compound & space group & system & functional & remark & result \\
\hline
GaCu$_2$Y$_3$Mg$_3$(10$\bar{1}$0) surface & P$\bar{6}$2m & d$_{slab}$ = 12.9 Å & r2SCAN+D3(BJ)-ATM & - & density of states within about 0.2 eV of the Fermi level 0.690 states/eV per atom \\
InRu$_2$Y$_3$(101) surface & P4/mmm & d$_{slab}$ = 9.8 Å & optB86b-vdW & - & density of states within about 0.2 eV of the Fermi level 0.627 states/eV per atom \\
CoCuSn6 & R-3 & - & HSE06 & - & density of states within about 0.2 eV of the Fermi level 0.442 states/eV per atom \\
TaNbW2 & P4/mmm & (110) surface, 11.3 Å film & HSE06 & - & density of states within about 0.2 eV of the Fermi level 0.657 states/eV per atom \\
MnP-type palladium monosilicide(110) surface & - & d$_{slab}$ = 5.8 Å & HSE06 & - & density of states within about 0.2 eV of the Fermi level 0.320 states/eV per atom \\
V2GaC & R-3m & - & MS0 & - & density of states within about 0.2 eV of the Fermi level 0.635 states/eV per atom; mean Fermi velocity 3.147 10⁵ m/s \\
Au$_5$MgSr(100) surface & I$\bar{4}$m2 & d$_{slab}$ = 3.6 Å & r2SCAN+SOC & doubtful & density of states within about 0.2 eV of the Fermi level 0.382 states/eV per atom \\
YbFe2 & P63/mmc & (10-10) surface, 4.3 Å film & r2SCAN & 4f moments left out & density of states within about 0.2 eV of the Fermi level 0.629 states/eV per atom; spin polarisation near the Fermi level -53.82 %; largest spin moment on one atom 2.810 μB \\
V$_4$C$_3$(10$\bar{1}$1) surface & R$\bar{3}$m & d$_{slab}$ = 5.0 Å & PBEsol & - & density of states within about 0.2 eV of the Fermi level 0.617 states/eV per atom \\
Ti$_2$YS$_4$I & P4/mmm & - & r2SCAN & - & density of states within about 0.2 eV of the Fermi level 0.584 states/eV per atom \\
IrB$_3$ & P$\bar{6}$m2 & - & r2SCAN & - & density of states within about 0.2 eV of the Fermi level 0.366 states/eV per atom; mean Fermi velocity 6.234 10⁵ m/s \\
InTi$_4$MgN$_2$ & P$\bar{6}$m2 & - & HSE06 & - & density of states within about 0.2 eV of the Fermi level 0.408 states/eV per atom \\
Y3PTe2 & P-3m1 & (10-10) surface, 14.3 Å film & SCAN+rVV10 & - & density of states within about 0.2 eV of the Fermi level 0.471 states/eV per atom \\
Ga$_2$AgRh$_2$(100) surface & P4/mbm & d$_{slab}$ = 3.5 Å & r2SCAN & - & density of states within about 0.2 eV of the Fermi level 0.405 states/eV per atom \\
Au$_4$Pd$_4$Hf(100) surface & I4/mmm & d$_{slab}$ = 8.6 Å & PBEsol & - & density of states within about 0.2 eV of the Fermi level 0.363 states/eV per atom \\
Ga$_2$Pd$_2$PtRh & - & (110) slab, roughly 7 angstroms thick, using the ordered phase's crystallographic axes, outermost gallium atoms replaced by indium & r2SCAN & - & density of states within about 0.2 eV of the Fermi level 0.608 states/eV per atom \\